First-principles data

## SiO2/Si(001), Si atom (bonded to 3 Si at 2.31 to 2.34 Å and 1 In at 2.52 Å; bonded to the added In; 5.2 Å into the Si from the interface) at In on Si's site with added H (charge 0; 3.2 Å into the Si from the interface) in a stack
HSE results
remark: one small model of the interface
IAO atomic charge of silicon in the electronic ground state: -0.10 e